Computed values

Task: estimate the PBEsol on r²SCAN+rVV10 geometries result for a proton bound to oxygen at the 180-degree domain wall on (100) in polar orthorhombic (Pca21) ZrO₂ (with the tetragonal pattern reversed and the polar layers in register, charge +1, defect at (0.25, 0.75, 0.25) of the non-polar parent's cell, 3-fold O site, one defect per 51 Å² of wall) (remark: not checked against measurements; uncorrected for its images' field, which can attract the wall).
Answer: defect–wall interaction energy, with attraction counted as positive 0.307 eV and absolute energy difference between the two domains 0.002 eV

Task: estimate the r2SCAN result for a substrate-free layer, 1.75 nm thick, parallel to the (0001) plane of hexagonal MoP [P6̄m2, #187] (11-atomic-layer slab, Mo termination on both surfaces, ordered F overlayer adsorbed on the upper one at a coverage of 5.5 atoms/nm²).
Answer: relaxed interlayer spacing d_1,2 (layers numbered from the top) 1.405 angstrom, relaxed interlayer spacing d_2,3 (layers numbered from the top) 1.673 angstrom and relaxed interlayer spacing d_3,4 (layers numbered from the top) 1.578 angstrom

Q: What does r²SCAN+rVV10 give for the ligand transfer F* + AlCl(CH3)2 → Cl* + AlF(CH3)2, which hands Cl to a top Ga atom (originally bonded to 3 F and 2 O; already with 1 Cl in place of as many F) on fluorine-passivated β-Ga₂O₃(010) with 11.6 fluorine atoms per nm² (1.37 nm² supercell) (remark: this method missed its lab check on barriers; a higher saddle may lie on the way; other bonds change too; the surface is metastable, as it has a lower form)?
A: The barrier for the reverse step, starting from the adsorbed products is 0.34 eV.

Task: estimate the HSE06 result for tetragonal (P42/nmc) HfO₂ co-doped with 3.12 at.% Gd and 3.12 at.% Ta (cation basis) (0 GPa, Hf₃₀GdTaO₆₄ quasirandom supercell, single configuration) (remark: the same calculation in r2SCAN+rVV10 missed its lab check; the tetragonal cell is distorted, and is tetragonal only on average; the cell is held, and may deform if free; linear only in small fields).
Answer: mean static dielectric constant at fixed strain 47.3, lowest eigenvalue of the clamped static dielectric tensor 18.9, intermediate principal component of the static permittivity tensor (clamped) 58.8 and maximum principal value of the clamped static dielectric tensor (constant strain) 64.2